Simulation summary

crystal	method	interfacial separation [Å]
Cu3Au(111) on Ta2O5(100) (B-type pentoxide structure)	r²SCAN+rVV10	2.21
Ni(111) on HfO2(111) (baddeleyite structure)	r²SCAN+rVV10	1.42
Cr (110)/Li2O (111) stack	r²SCAN+rVV10	2.76
Pt (111)/ZrSiO4 (101) stack	r²SCAN+rVV10	2.34
Ag (111)/SrHfO3 (001) stack	r²SCAN+rVV10	2.15
Pt (111)/YF3 (010) stack	r²SCAN+rVV10	2.53
CuAu (101)/LaScO3 (100) stack	r²SCAN+rVV10	2.05
Rh (111)/SrHfO3 (001) stack	r²SCAN+rVV10	1.73
Ir(001) on SnO2-ended BaSnO3(001) (cubic perovskite structure)	r²SCAN+rVV10	2.08
Bi (0001)/BaO (001) stack	r²SCAN+rVV10	2.79
Au(111) on Bi2O3(−101) (bismite structure)	r²SCAN+rVV10	2.31
Au (111)/rutile-structured TiO2 (110) stack	r²SCAN+rVV10	2.24